Mo(110) with half a monolayer of O adsorbed at three-fold hollows in a (2×1) pattern, surface Mo atom (bonded to H, O and 10 Mo, and to O of the adsorbate; 1.1 Å below the adsorbate-free surface's top heavy atom) beside reacted CF3COOH (split into C2F3O2 (on Mo) and H (on Mo)), adsorption density 0.89 nm⁻²; r²SCAN ΔSCF on r²SCAN+rVV10 geometries (remark: its lab check passed, but had no case like this; other products may be lower); Fermi-referenced Mo 3d5/2 XPS binding energy calibrated to a single measured peak 228.22 eV; molybdenum 3d5/2 core-electron binding energy shift (ΔCEBE) from the same level in the substrate 0.32 eV; initial-state part of BE(Mo 3d5/2) − BE(substrate Mo 3d5/2) 0.45 eV; final-state contribution to the Mo 3d5/2 core-level shift relative to the substrate peak -0.13 eV